DFT results

AlCu2Sc3 [P4/mmm], neutral aluminum-on-scandium antisite defect (AlSc) (8-fold site), calculated in a cell of 24 atoms / DFT-PBEsol / average DOS within approximately ±0.4 eV of the Fermi level: 0.706 states/eV per atom
AlGaSc [P-6m2], zinc on the gallium site (ZnGa), 1 in every 12 substituted / r2SCAN+SOC / average DOS within approximately ±0.4 eV of the Fermi level: 0.346 states/eV per atom
Sr2AgGa3 [Fmmm] / vdW-DF-C09 / average DOS within approximately ±0.4 eV of the Fermi level: 0.581 states/eV per atom
Hf5Si4 [P6_3/mcm], arsenic on the silicon site (AsSi) (8-fold site), with 12.5% arsenic / r2SCAN+SOC / average DOS within approximately ±0.4 eV of the Fermi level: 0.371 states/eV per atom
WNb2ZrN4 [P3m1] / DFT-HSE06 / average DOS within approximately ±0.4 eV of the Fermi level: 0.252 states/eV per atom
Sc3TaPt12 [P4/mmm], neutral Pt vacancy (site 1 of 5), 32-atom cell / DFT-PBEsol / average DOS within approximately ±0.4 eV of the Fermi level: 0.443 states/eV per atom
Fe11Si5 [Pm-3m], germanium on the silicon site (GeSi) (site 2 of 3), 1 in every 10 substituted / DFT-r2SCAN (remark: doubtful: the cell isn't fully relaxed) / average DOS within approximately ±0.4 eV of the Fermi level: 0.762 states/eV per atom / spin polarization near E_F: -28.26 % / total spin magnetic moment of the cell: 40.03 μ_B / maximum local spin moment: 2.720 μ_B
GeSiC3 [Cm] / DFT-PBEsol / average DOS within approximately ±0.4 eV of the Fermi level: 0.141 states/eV per atom
Al2Cu4HfSr [P-6m2], neutral native strontium interstitial (Sr_i), calculated in a cell of 32 atoms / r2SCAN+D3(BJ)-ATM / average DOS within approximately ±0.4 eV of the Fermi level: 0.392 states/eV per atom
V3C2 [P4/mbm] / DFT-HSE06 / average DOS within approximately ±0.4 eV of the Fermi level: 0.356 states/eV per atom / polycrystalline shear modulus in the Voigt-Reuss-Hill approximation: 191.7 GPa / Young's modulus (Voigt–Reuss–Hill average): 480.6 GPa / elastic tensor component C11: 580.1 GPa / elastic tensor component C12: 188.5 GPa / elastic tensor component C13: 203.6 GPa
NiMoTiHf [F-43m], neutral nickel-on-titanium antisite defect (NiTi), calculated in a cell of 32 atoms / DFT-HSE06 / average DOS within approximately ±0.4 eV of the Fermi level: 0.511 states/eV per atom
Ag2Pd2Sr7 [Imm2], neutral silver vacancy defect (VAg) (7-fold site), calculated in a cell of 33 atoms / DFT-r2SCAN / average DOS within approximately ±0.4 eV of the Fermi level: 0.606 states/eV per atom
RuNiSi [P3m1], Pt substituting for Ru (next to 5 Ni, 3 Ru and 6 Si), 16.7% Pt / DFT-PBEsol / average DOS within approximately ±0.4 eV of the Fermi level: 0.591 states/eV per atom
Sc2LaMg9 [C2/m], zirconium on the scandium site (ZrSc), 1 in every 6 substituted / DFT-r2SCAN / average DOS within approximately ±0.4 eV of the Fermi level: 0.837 states/eV per atom
LaOsGe3 [I4mm], Sn substituting for Ge (6-fold site), 16.7% Sn / revTPSS / average DOS within approximately ±0.4 eV of the Fermi level: 0.372 states/eV per atom
MoV8Nb3 [P3m1], titanium on the niobium site (Ti_Nb) (next to 4 Nb and 12 V), 1 in every 9 substituted / DFT-HSE06 / average DOS within approximately ±0.4 eV of the Fermi level: 0.585 states/eV per atom